DFT results

With r2SCAN, we obtain for monoclinic Cu2CdGeSe3S (Cm) a rms displacement along one axis at 0 K (Cu) of 0.055 Å, a rms displacement along one axis at 0 K (Cd) of 0.046 Å, a rms displacement along one axis at 0 K (Ge) of 0.041 Å, a rms displacement along one axis at 0 K (Se) of 0.043 Å and a rms displacement along one axis at 0 K (S) of 0.051 Å.
Calculations on tetragonal AgAl3As2Te2 (P-4m2) with r2SCAN+rVV10 yield a rms displacement along one axis at 0 K (Ag) of 0.054 Å, a rms displacement along one axis at 0 K (Al) of 0.053 Å, a rms displacement along one axis at 0 K (As) of 0.043 Å and a rms displacement along one axis at 0 K (Te) of 0.042 Å.
Calculations on MgInGaSe4 (I-4) with r2SCAN+rVV10 yield a rms displacement along one axis at 0 K (Ga) of 0.046 Å and a rms displacement along one axis at 0 K (Se) of 0.046 Å.
With r2SCAN, we obtain for orthorhombic NaP (P2_12_12_1) a rms displacement along one axis at 0 K (Na) of 0.077 Å and a rms displacement along one axis at 0 K (P) of 0.057 Å.
Calculations on orthorhombic Cu2CdSnTe2Se2 (Fmm2) with r2SCAN+rVV10 yield a rms displacement along one axis at 0 K (Cu) of 0.055 Å, a rms displacement along one axis at 0 K (Cd) of 0.047 Å, a rms displacement along one axis at 0 K (Sn) of 0.040 Å, a rms displacement along one axis at 0 K (Te) of 0.041 Å and a rms displacement along one axis at 0 K (Se) of 0.045 Å.
With r2SCAN, we obtain for monoclinic Cu2HgSiSe2S2 (C2) a rms displacement along one axis at 0 K (Cu) of 0.055 Å, a rms displacement along one axis at 0 K (Hg) of 0.044 Å, a rms displacement along one axis at 0 K (Si) of 0.048 Å, a rms displacement along one axis at 0 K (Se) of 0.042 Å and a rms displacement along one axis at 0 K (S) of 0.050 Å.
Calculations on Cr2ZrO8 (Pmn21) with r2SCAN yield a rms displacement along one axis at 0 K (Cr) of 0.045 Å, a rms displacement along one axis at 0 K (Zr) of 0.039 Å and a rms displacement along one axis at 0 K (O) of 0.075 Å.
With r2SCAN, we obtain for Ca5MnP4 (Cm) a rms displacement along one axis at 0 K (Ca) of 0.055 Å, a rms displacement along one axis at 0 K (Mn) of 0.048 Å and a rms displacement along one axis at 0 K (P) of 0.055 Å.
Calculations on tetragonal AgAlGeSe4 (I-4) with r2SCAN+rVV10 yield a rms displacement along one axis at 0 K (Ag) of 0.052 Å, a rms displacement along one axis at 0 K (Al) of 0.053 Å, a rms displacement along one axis at 0 K (Ge) of 0.043 Å and a rms displacement along one axis at 0 K (Se) of 0.046 Å.
With r2SCAN+rVV10, we obtain for rhombohedral ordered Mg0.2Cd0.8Te (R3m) a rms displacement along one axis at 0 K (Mg) of 0.064 Å, a rms displacement along one axis at 0 K (Cd) of 0.049 Å and a rms displacement along one axis at 0 K (Te) of 0.044 Å.
Calculations on In3AsP2 (Cc) with r2SCAN+rVV10 yield a rms displacement along one axis at 0 K (In) of 0.041 Å, a rms displacement along one axis at 0 K (As) of 0.042 Å and a rms displacement along one axis at 0 K (P) of 0.049 Å.
With r2SCAN+rVV10, we obtain for orthorhombic BaAu2SiS4 (I222) a rms displacement along one axis at 0 K (Ba) of 0.047 Å, a rms displacement along one axis at 0 K (Au) of 0.041 Å, a rms displacement along one axis at 0 K (Si) of 0.050 Å and a rms displacement along one axis at 0 K (S) of 0.054 Å.